{"formula": "tetragonal ordered Cs0.25K0.25Rb0.5I0.5Br0.5", "sg": "I-4m2", "xc": "PBE", "V/N [A^3/atom]": 49.4}